Computed values

With HISS, we obtain for Al5N2Sb2P in Cm (remark: doubtful) a formation energy referenced to the Imm2 phases of Al5N2P3 and Al5N2Sb3 of 46.79 meV per atom.
Calculations on HgZn3S2Se2 in Amm2 with evGW0@PBEsol yield a calculated energy gap of 1.44 eV.
With r²SCAN+D3(BJ), we obtain for ordered PtSe1.5Te0.5 in P3m1 a lowest optical phonon frequency at Γ (imaginary shown as negative) of 34.18 cm-1.
With PBEsol, we obtain for YLu3Zn2In2 in P-4m2 a N(E) within ~0.4 eV of E_F of 0.641 states/eV per atom, an isotropic shear modulus μ (Hill approximation) of 35.23 GPa, an E_VRH of 90.64 GPa, an ω_max(Γ) of the simulation cell of 179.2 cm-1, a formation energy referenced to the Fm-3m phases of Y2ZnIn and Lu2ZnIn of 1.325 meV per atom and a Hill-averaged Poisson ratio of 0.286.
Calculations on LaCuO2 in P63/mmc (+1% biaxial strain in the (0001) plane, other dimensions held) with PBEsol+D3(BJ) yield an E_strained − E_unstrained of 2.327 meV per atom and a mean biaxial stress (tension positive) of 2.357 GPa.
Calculations on SrAg5 in P6/mmm (+3% biaxial strain in the (11-20) plane) with LDA yield a N(E) within ~0.2 eV of E_F of 0.389 states/eV per atom and a mean biaxial stress (tension positive) of 4.309 GPa.
With r2SCAN, we obtain for D019 Fe3Sn in P63/mmc (+1.8% shear strain between [11-20] and [0001]) a N(E) within ~0.2 eV of E_F of 0.533 states/eV per atom, a degree of spin polarisation around E_F of -31.80 %, a largest local spin magnetic moment μ_spin of 2.794 μB, an E_strained − E_unstrained of 0.739 meV per atom and a shear stress of 0.888 GPa. Experimentally, unstrained Fe3Sn (D0_19, P63/mmc) has an ordered moment of 2.27 μB (for Fe, 77 K).
Calculations on Sb2Se2Te in R-3m (-3% uniaxial strain along [0001]) with HSE06+D3(BJ) yield a calculated smallest valence-to-conduction band gap at the same k-point of 0.421 eV.